TiN/Ga2AsSb(001) by r²SCAN -> interface energy 1.25 J/m²
Pt/CdS(10-10) by r²SCAN -> interface energy 0.748 J/m²